Calculations on the complex formed by a calcium dopant on an aluminum site and an oxygen monovacancy in alpha-Al2O3 (charge 0, spin 1/2, about C1 symmetry, nucleus: Al with 5 O at 1.80 to 1.97 Å, 2.91 Å from the atom with the most spin) with PBEsol on HSE06 geometries yield a quadrupole coupling eQVzz/h of ²⁷Al of 3.57 MHz and a net spin on the atom (in its Voronoi cell) of 0.154 electrons.
Calculations on the complex formed by a magnesium dopant on an aluminum site and a nitrogen monovacancy in wurtzite AlN (space group P63mc) (charge +1, spin 1/2, about Cs symmetry, nucleus: Al with 3 N at 1.82 to 1.83 Å, 3.6 Å from the atom with the most spin) with DD-PBE0 on HSE06 geometries yield a quadrupole coupling eQVzz/h of ²⁷Al of 28.4 MHz and a net spin on the atom (in its Voronoi cell) of 0.098 electrons.
Calculations on the complex formed by an aluminum dopant on a germanium site and an aluminum dopant on a germanium site in rutile GeO2 (space group P42/mnm) (charge -1, spin 1/2, about Cs symmetry, nucleus: Al with 6 O at 1.84 to 2.01 Å, part of the defect, 2.01 Å from the atom with the most spin) with DD-PBE0 on HSE06 geometries yield a quadrupole coupling eQVzz/h of ²⁷Al of -4.72 MHz and a net spin on the atom (in its Voronoi cell) of -0.007 electrons.
Calculations on Al on B's site next to B on N's site in h-BN (space group P63/mmc) (at the measured lattice, charge +1, spin 1/2, about Cs symmetry, nucleus: Al with 3 N at 1.77 to 1.99 Å, part of the defect, 2.19 Å from the atom with the most spin) with DD-PBE0 on HSE06 geometries (remark: the sign means little, as η is near 1) yield a quadrupole coupling eQVzz/h of ²⁷Al of 15.9 MHz.
Calculations on Al on La's site next to N on O's site in hexagonal La2O3 (space group P-3m1) (charge 0, spin 1/2, on the O site with 6 La at a mean 2.73 Å, about Cs symmetry, nucleus: Al with 4 O at 1.79 to 1.81 Å, part of the defect, 3.57 Å from the atom with the most spin) with PBEsol on HSE06 geometries (remark: this charge is never the stable one) yield a quadrupole coupling eQVzz/h of ²⁷Al of 8.31 MHz and a net spin on the atom (in its Voronoi cell) of -0.001 electrons.
Calculations on the complex formed by an aluminum dopant on an yttrium site and a calcium dopant on an yttrium site in cubic Y2O3 (charge 0, spin 1/2, on the Y site with 6 O at a mean 2.28 Å and the Y site with 6 O at a mean 2.28 Å, about C1 symmetry, nucleus: Al with 4 O at 1.83 to 1.88 Å, part of the defect, 2.86 Å from the atom with the most spin) with PBEsol on HSE06 geometries (remark: a lower, rearranged state exists) yield a quadrupole coupling eQVzz/h of ²⁷Al of -4.00 MHz and a net spin on the atom (in its Voronoi cell) of -0.005 electrons.
Calculations on the complex formed by an aluminum dopant on a titanium site and the hydrogen interstitial in antiferrodistortive SrTiO3 (charge +1, spin 1/2, about C1 symmetry, nucleus: Al with 6 O at 1.85 to 2.06 Å and 1 H at 2.06 Å, part of the defect, 1.89 Å from the atom with the most spin) with DD-PBE0 on HSE06 geometries (remark: some of the distortion may be the host's own) yield a quadrupole coupling eQVzz/h of ²⁷Al of 4.72 MHz and a net spin on the atom (in its Voronoi cell) of -0.010 electrons.
Calculations on the complex formed by an aluminum dopant on a silicon site and a magnesium dopant on a silicon site in 4H-SiC (space group P63mc) (4H polytype, charge 0, spin 3/2, on the hexagonal site of Si and the quasi-cubic site of Si, about Cs symmetry, nucleus: Al with 4 C at 1.96 to 1.99 Å, part of the defect, 1.96 Å from the atom with the most spin) with DD-PBE0 on HSE06 geometries yield a quadrupole coupling eQVzz/h of ²⁷Al of 4.55 MHz and a net spin on the atom (in its Voronoi cell) of 0.012 electrons.
With DD-PBE0 on HSE06 geometries, we obtain for the complex formed by an aluminum dopant on an indium site and a gallium dopant on an indium site in bixbyite In2O3 (charge +1, spin 1/2, on the In site with 6 O at a mean 2.18 Å and the In site with 6 O at a mean 2.19 Å, about C1 symmetry, nucleus: Al with 6 O at 1.91 to 2.05 Å, part of the defect, 1.96 Å from the atom with the most spin) a quadrupole coupling eQVzz/h of ²⁷Al of 3.80 MHz and a net spin on the atom (in its Voronoi cell) of -0.009 electrons.